PW91 run on Ga2AlAs3 in Imm2, (010) surface, 12.2 Å film finished: ionization potential (IP) = 5.03 eV
PBE run on monoclinic ordered Sn0.5Ge1.5SiN4 in Pm, monoclinic, neutral N vacancy (VN) (site 2 of 8), simulation box of 28 atoms finished: avg. 1NN radial relaxation around the defect (+ outward, − inward) = -0.140 Å, maximum host-atom displacement = 0.461 Å
PET-OMat-S (machine-learned potential) run on monoclinic YCI in C2/m, monoclinic (remark: doubtful: it includes the strain energy of another functional's geometry) finished: ΔHf = -0.97 eV/atom
PBE+D3(BJ) run on trigonal PtAsBr in P3m1, trigonal, sheet, 3L (remark: doubtful) finished: EA = 4.05 eV
r²SCAN run on orthorhombic ZrGe2O6 in C222, orthorhombic (remark: doubtful: it includes the strain energy of another functional's geometry) finished: ΔHf = -2.27 eV/atom
LDA run on trigonal Sn2GeSeTe2 in P3m1, trigonal, (11-20) face, t_film = 8.5 Å finished: calculated Eg = 0.58 eV
PBEsol run on tetragonal LiGaO2 in P41212, tetragonal, (001) face, t_film = 6.4 Å finished: ionization potential (IP) = 6.42 eV
PBE+D3(BJ) run on monoclinic ordered W0.5Mo0.5O2 in Cm, monoclinic, sheet, 1-layer slab finished: ΔHf = -1.83 eV/atom
PBE run on cubic CaSO4 in F-43m, cubic finished: lattice parameter along the a axis = 8.515 Å, density = 1.464 g/cm^3, mean nearest-neighbour distance = 1.603 Å, shortest interatomic contact = 1.483 Å [expt.: CaSO4 (anhydrite, Cmcm): density 2.98 g/cm³ (specific gravity)]
HSEsol run on tetragonal AgCuO in P4322, tetragonal, (100) face, t_film = 4.4 Å finished: calculated Eg (direct) = 1.368 eV
rSCAN run on orthorhombic ordered PtGe0.5Si0.5 in Pmn21, orthorhombic, (010) face, t_film = 11.6 Å finished: electron work function = 4.95 eV
LDA run on tetragonal Ga3SbS4 in I4/mmm, tetragonal, (100) face, t_film = 11.0 Å (remark: doubtful: it includes the strain energy of another functional's geometry) finished: γ_surf = 0.36 J/m2
r²SCAN run on hexagonal TaN in P63/mmc, hexagonal, (10-10) face, t_film = 7.6 Å (remark: doubtful: it includes the strain energy of another functional's geometry) finished: γ_surf = 2.38 J/m2
MACE-MPA-0 (machine-learned potential) run on orthorhombic CdZn11 in Pmm2, orthorhombic, neutral interstitial O (O_i), supercell of 24 atoms, under zinc-rich conditions finished: formation energy = -2.11 eV
PBE run on HfTi5C3N3 in Pm, neutral N-on-C antisite (site 2 of 3), 24-atom cell finished: mean density of states in a window of roughly ±0.4 eV centred on EF = 0.340 states/eV per atom
SevenNet-l3i5 (machine-learned potential) run on rhombohedral ZrSiC2 in R3m, rhombohedral, neutral Si vacancy (VSi), 64 atoms per supercell, pure elements as reference finished: formation energy = 5.17 eV
PBE run on 1T-TiSe2, sheet, 4L finished: mean density of states in a window of roughly ±0.2 eV centred on EF = 0.299 states/eV per atom
rSCAN run on rhombohedral YSc2Al2N5 in R3m, rhombohedral finished: calculated largest energy gap near the Fermi level = 0.743 eV, calculated HOMO-LUMO gap = 0.743 eV
PBE run on rhombohedral ordered In0.5Al0.5P0.5As0.5 in R3m, rhombohedral, (11-20) face, t_film = 10.1 Å finished: ionization potential (IP) = 5.07 eV
PW91 run on GeSSe, sheet (remark: doubtful) finished: EA = 5.98 eV
r2SCAN+D3(BJ) run on Cs2MoTlF6 in Fm-3m, (110) surface, 10.1 Å film (remark: doubtful: it includes the strain energy of another functional's geometry) finished: γ_surf = 0.35 J/m2
LDA run on monoclinic W2ZrMoTe8 in Pm, monoclinic (remark: doubtful: it includes the strain energy of another functional's geometry) finished: mixing enthalpy with respect to Pmn21 WMoTe4 and Pmn21 WZrTe4 = 7.959 meV per atom
HSEsol run on AlB2N3 in P3m1 finished: calculated Eg = 4.18 eV
LDA run on HfZrN2 in P4/mmm (remark: doubtful: it includes the strain energy of another functional's geometry) finished: ΔHf = -2.40 eV/atom